Calculated properties

Ni7FeO8 (Fm-3m)
functional: r2SCANh
magnetic moment: 0.1 μB per atom

tetragonal Ba3Ge4 (P-4m2, No. 115)
functional: r2SCAN+rVV10
magnetic moment: 0.0 μB per atom

tetragonal Zn2La2O2Te2Se (I-4m2, No. 119)
functional: r2SCAN meta-GGA
magnetic moment: 0.0 μB per atom

Ba2NdFe3O9 (P-3c1)
functional: r2SCAN+U
remark: 4f moments left out
magnetic moment: 0.0 μB per atom

triclinic WTa11La6CsO40 (P-1, No. 2)
functional: r2SCAN meta-GGA
magnetic moment: 0.0 μB per atom

rhombohedral Ta14UPtAg16O48 (R-3, No. 148)
functional: r2SCANh
magnetic moment: 0.0 μB per atom

orthorhombic GaTi6Ge5Sb4Te2 (Pmm2, No. 25)
functional: r2SCAN meta-GGA
magnetic moment: 0.0 μB per atom

monoclinic Al12O17 (Cm, No. 8)
functional: r2SCAN meta-GGA
magnetic moment: 0.0 μB per atom

Be4Ga8Sn4As16H (P2)
functional: r2SCAN meta-GGA
magnetic moment: 0.0 μB per atom

orthorhombic Zn2SiS4 (C2221, No. 20)
functional: r2SCAN meta-GGA
magnetic moment: 0.0 μB per atom

tetragonal Ca2GeSiN4 (I-4, No. 82)
functional: r2SCAN+rVV10
magnetic moment: 0.0 μB per atom

tetragonal AlSi2As (I-42d, No. 122)
functional: r2SCAN meta-GGA
magnetic moment: 0.0 μB per atom

Na7O2(PO4) (Pna21)
functional: GGA-PBEsol
magnetic moment: 0.0 μB per atom

forsterite (dimagnesium silicate)
functional: HSE06 hybrid DFT
magnetic moment: 0.0 μB per atom

trigonal Mo3CH3 (P3m1, No. 156)
functional: r2SCAN meta-GGA
magnetic moment: 0.0 μB per atom

Hg3WO5 (P3)
functional: r2SCAN meta-GGA
magnetic moment: 0.0 μB per atom

monoclinic W8Ti2CsSi20N40 (Pm, No. 6)
functional: r2SCAN meta-GGA
remark: the magnetic order is undecided
magnetic moment: 0.0 μB per atom

tetragonal Cu3CsO4 (P4/mmm, No. 123)
functional: r2SCAN+U+rVV10
magnetic moment: 0.0 μB per atom

triclinic V15IrIn15AsO64 (P1, No. 1)
functional: r2SCAN meta-GGA
magnetic moment: 0.0 μB per atom

rhombohedral Pb3Ca3KCl13 (R3, No. 146)
functional: r2SCAN meta-GGA
magnetic moment: 0.0 μB per atom

rhombohedral Al4GaPd4 (R-3m, No. 166)
functional: r2SCAN meta-GGA
magnetic moment: 0.0 μB per atom

cubic La2NF (Fd-3m, No. 227)
functional: r2SCAN meta-GGA
magnetic moment: 0.0 μB per atom

tetragonal copper selenophosphate (I-42m, No. 121)
functional: HSE06+D3
magnetic moment: 0.0 μB per atom

tetragonal CdCs2SiO4 (I-4, No. 82)
functional: HSE06 hybrid DFT
magnetic moment: 0.0 μB per atom

Ni2Pd4Pt3 (I4mm)
functional: r2SCAN meta-GGA
magnetic moment: 0.5 μB per atom

orthorhombic ZnMg2O3 (Immm, No. 71)
functional: HSEsol
magnetic moment: 0.0 μB per atom

tetragonal Zr2SiTeSe (P4/nmm, No. 129)
functional: r2SCAN meta-GGA
magnetic moment: 0.0 μB per atom

tetragonal MoZr4Ge3 (I4/mcm, No. 140)
functional: r2SCAN meta-GGA
magnetic moment: 0.0 μB per atom

orthorhombic Cu3Ni5W (Amm2, No. 38)
functional: r2SCAN meta-GGA
remark: the magnetic order is undecided
magnetic moment: 0.1 μB per atom

orthorhombic Nb2BaO4 (Pbcn, No. 60)
functional: r2SCAN meta-GGA
magnetic moment: 0.0 μB per atom

rhombohedral Ca7GeTe8F48 (R3m, No. 160)
functional: r2SCAN0
magnetic moment: 0.0 μB per atom

monoclinic Au3AgPd4Ni2 (C2/m, No. 12)
functional: r2SCAN+rVV10
remark: the magnetic order is undecided
magnetic moment: 0.3 μB per atom